Computed values

Formula & System & Method & Remark & Result \\
\hline
the reaction MoO2(CH3)F* → MoO2F* + CH3* on Mo(110) & - & RPBE//rev-vdW-DF2 & this method puts whole depositions too far uphill & ΔE_r (each adsorbed species calculated separately) -0.61 eV \\
amorphous phase of Zn2SiO4 & reaction Zn-O + H2O → Zn-OH + H-O of one molecule with one Zn-O bond, at one 1.88 Å bond in a linkage with Zn–O–Si angle 145°, chosen for a low saddle-point energy, nearest neighbours 5 O for the attacked Zn and 1 Si plus 1 Zn for the leaving O & rev-vdW-DF2 on r²SCAN+rVV10 geometries & the same calculation in r2SCAN+rVV10 missed its lab check on reaction energies; a learned potential made the glass; other bonds change too; the search is unsure in glasses with a metal; the molecule falls apart with no barrier; includes a lasting rearrangement of the glass; includes a settling of the glass itself & reaction energy relative to the gas-phase molecule and the pristine glass (negative = exothermic) -1.20 eV \\
reaction Rh(C2H4)2(Cp)* → Rh(cyclo[CCHCHCHCH])(C2H4)2* + H* on Rh(211) & - & rev-vdW-DF2 & this method puts whole depositions too far uphill & ΔE_r (each adsorbed species calculated separately) -1.42 eV \\
Si(111) with a full layer of H, one on each top Si atom & etch step (*Si)2SiF2 → the surface without it + SiF2(g) (SiF2 leaving; once the site has reacted with 1 HF), A = 1.15 nm² per surface cell & r²SCAN+rVV10 & this method missed its lab check on desorption & energy of reaction with the products at infinite separation 3.26 eV \\
amorphous Si3N4 with 4.3 NH2 and 4.3 NH per 100 Å² of surface & reaction N-H* + HfCp2Cl2 → N-Hf(C5H5)Cl2* + CpH (HfCp2Cl2 = dichlorobis(cyclopentadienyl)hafnium), slab cell with a surface area of 1.16 nm² & r²SCAN+rVV10 & not checked against measurements; its edge-sharing tetrahedra may be unusually reactive; one patch of a glass that a learned potential made; the slab has a lower form & energy of the adsorbed products relative to the separated reactants 0.29 eV; overall reaction energy, separated reactants to separated products 0.75 eV; E(separated products) − E(separated reactants), with the surface annealed 0.08 eV; product desorption energy 0.46 eV \\
clean copper (111) surface & reaction HfCp(NMe2)3 → Hf(C5H5)(NMe2)2* + NMe2* (HfCp(NMe2)3 = (cyclopentadienyl)tris(dimethylamido)hafnium) at a full inhibitor layer of ethanol (bound by EtOH → C2H5O* + ½ H2; 4.7 per nm²), less one molecule per cell,, slab cell with a surface area of 1.48 nm² & optB88-vdW//r²SCAN+rVV10 & not checked against measurements; a product has no bond to the surface, and might desorb; includes a rearrangement of the surface; the inhibitors move aside, over an unknown barrier & energy of the adsorbed products relative to the separated reactants -1.13 eV \\
*CH2N → *HCN + *H on the Al/Co-terminated CoAl(110) facet & - & RPBE//rev-vdW-DF2 & not checked against measurements & ΔE_r (each adsorbed species calculated separately) -0.25 eV \\
clean ruthenium (0001) surface & reaction RuCpEt(CO)2 → C9H9O2Ru* + H* (by C-H scission; RuCpEt(CO)2 = dicarbonyl(cyclopentadienyl)(ethyl)ruthenium) at a full inhibitor layer of bis(dimethylamino)dimethylsilane (bound by SiMe2(NMe2)2 → SiC6H17N2* + ½ H2; 1.9 per nm²), slab cell with a surface area of 1.57 nm² & optB88-vdW//r²SCAN+rVV10 & not checked against measurements; the inhibitors move aside, over an unknown barrier & energy of the adsorbed products relative to the separated reactants -0.13 eV \\
elementary step CH2CO* + * → CH2* + CO* on Co(0001) & - & RPBE//rev-vdW-DF2 & not checked against measurements & ΔE_r (each adsorbed species calculated separately) -0.66 eV \\
clean tungsten (110) surface & reaction CH3O3S* + H2O → MeSO3H + OH* at a full inhibitor layer of methanesulfonic acid (bound by MeSO3H → CH3SO3* + ½ H2; 6.1 per nm²), slab cell with a surface area of 1.48 nm² & RPBE//r²SCAN+rVV10 & r2SCAN+rVV10 missed its lab check on layers' densities and losses & energy of the adsorbed products relative to the separated reactants 1.03 eV; overall reaction energy, separated reactants to separated products -1.07 eV; product desorption energy -2.09 eV \\
Si0.5Ge0.5(100)(2×1) with one F per dimer atom & etch step (*Si)GeF3 + *Si-F → *Si + *Si + GeF4(g) (GeF4 leaving, with a neighbour's F; once the site has reacted with 2 F2), four-coordinate germanium site, initial bond distances 1.70, 1.74 and 1.75 Å to fluorine and 2.38 Å to silicon, 1.22 nm² cell & r²SCAN+rVV10 & this method missed its lab check on desorption; one random arrangement of the alloy; other bonds change too & energy of reaction with the products at infinite separation 2.63 eV; desorption energy (E_des) of the gas-phase product 0.54 eV \\
CH3NCH(ads) → CH3N(ads) + CH(ads) on mixed-terminated (Al/Rh) RhAl(110) & - & RPBE//rev-vdW-DF2 & not checked against measurements & ΔE_r (each adsorbed species calculated separately) 0.61 eV \\